{"compound": "Zn at the fcc Cu Σ7(111) twist grain boundary", "system": "substituting on the most compressed Cu site, one solute atom per 1.16 nm²", "method": "r²SCAN", "remark": "this method missed its lab check", "ΔE_seg (bulk Cu substitutional reference, negative = exothermic segregation) [eV]": 0.00}